crystal, case, method, remark, result
the aqueous equilibrium [NiCl(H2O)5]⁺ ⇌ [NiCl(OH)(H2O)4] + H⁺, -, r2SCAN-D4/SMD//B3LYP-D4 with 12 explicit outer waters, the same calculation in ωB97M-V/SMD missed its lab check; the method's mean absolute error on like measurements is 2.6 log units, −log₁₀ K_a (T = 25 °C) 5.3
the aqueous equilibrium [Si(C2H3O2)2(OH)2(H2O)] ⇌ [Si(C2H3O2)2(OH)3]⁻ + H⁺, "ligand, in any protonation state: acetate", PBE0-D3(BJ)/SMD//B3LYP-D4 with 12 explicit outer waters, the same calculation in ωB97M-V/SMD missed its lab check; the method's mean absolute error on like measurements is 2.2 log units, −log₁₀ K_a (T = 25 °C) -3.3
the aqueous equilibrium C6H6O ⇌ C6H5O⁻ + H⁺, "ligand, in any protonation state: phenolate", PBE0-D3(BJ)/SMD//B3LYP-D4 with 12 explicit outer waters, the method's mean absolute error on like measurements is 1.6 log units, −log₁₀ K_a (T = 25 °C) 7.9
reaction [Rh(OH)2(H2O)4]⁺(aq) ⇌ [Rh(OH)3(H2O)3](aq) + H⁺(aq), -, r2SCAN-D4/SMD//B3LYP-D4 with no outer waters and a literature proton hydration energy, the same calculation in ωB97M-V/SMD missed its lab check; the method's mean absolute error on like measurements is 4.0 log units, −log₁₀ K_a (T = 25 °C) 5.5
H⁺ dissociation from C4H8NO4⁺ (the conjugate acid of C4H7NO4) in aqueous medium, "ligand, in any protonation state: L-aspartate", ωB97M-V/SMD//B3LYP-D4 with 12 explicit outer waters plus a DLPNO-CCSD(T) correction found without them, the method's mean absolute error on like measurements is 1.0 log units, −log₁₀ K_a (T = 25 °C) 3.4
protolytic equilibrium [Pt(OH)4(H2O)2] ⇌ [Pt(OH)5(H2O)]⁻ + H⁺ in aqueous medium, -, ωB97M-V/SMD//B3LYP-D4 with 12 explicit outer waters plus a DLPNO-CCSD(T) correction found without them, the same calculation in ωB97M-V/SMD missed its lab check; the method's mean absolute error on like measurements is 1.9 log units, −log₁₀ K_a (T = 25 °C) 5.5
the aqueous equilibrium [MoOCl(OH)2(H2O)2] ⇌ [MoOCl(OH)3(H2O)]⁻ + H⁺, -, ωB97M-V/SMD//B3LYP-D4 with no outer waters and a literature proton hydration energy, this method missed its lab check; the method's mean absolute error on like measurements is 4.1 log units, −log₁₀ K_a (T = 25 °C) 1.8; standard Gibbs energy of reaction (Δ_rG°) at 25 °C 10.2 kJ/mol
acid-base equilibrium BiCl2(H2O)6⁺ = BiCl2(OH)(H2O)2⁰ + 3 H2O + H⁺ in aqueous medium, -, ωB97M-V/SMD//B3LYP-D4 with no outer waters and a literature proton hydration energy, this method missed its lab check; the method's mean absolute error on like measurements is 4.1 log units, −log₁₀ K_a (T = 25 °C) -3.3; standard Gibbs energy of reaction (Δ_rG°) at 25 °C -19.0 kJ/mol